First-principles data

- LaRh₄Ge₂ (P4₂/mnm, tetragonal), neutral lanthanum vacancy (VLa), supercell size: 28 atoms: r²SCAN electronic density of states near the Fermi level (within about 0.4 eV) 0.639 states/eV per atom
- Rh₃Al₂Pt₂₂ (Fmm2, orthorhombic), intermediate defect pair: HSE electronic density of states near the Fermi level (within about 0.4 eV) 0.876 states/eV per atom
- Rh₆Al₂B (Fm3̄m, cubic), cadmium substitutional on aluminum (CdAl), 1 in every 8 substituted: r2SCAN+SOC electronic density of states near the Fermi level (within about 0.4 eV) 0.723 states/eV per atom
- Ag₂AsS₃ (Cm, monoclinic): r2SCAN+SOC electronic density of states near the Fermi level (within about 0.4 eV) 0.348 states/eV per atom
- Rh₃Pd (P4/mmm, tetragonal), iridium substitutional on rhodium (IrRh) (next to 12 Rh), 1 in every 24 substituted: HSE electronic density of states near the Fermi level (within about 0.4 eV) 1.013 states/eV per atom
- Ti₂InN (P6₃/mmc, hexagonal), palladium substitutional on indium (PdIn), 1 in every 8 substituted: HSE electronic density of states near the Fermi level (within about 0.4 eV) 0.376 states/eV per atom
- RhMn₃Se₈ (P3̄m1, trigonal): SOGGA11 electronic density of states near the Fermi level (within about 0.4 eV) 0.480 states/eV per atom, spin polarisation in the vicinity of the Fermi level -3.30 %, maximum atom-resolved spin moment 2.922 μB
- Be₁₂Pd (I4/mmm, tetragonal), cadmium substitutional on palladium (CdPd), 1 in every 4 substituted: r2SCAN+rVV10 electronic density of states near the Fermi level (within about 0.4 eV) 0.194 states/eV per atom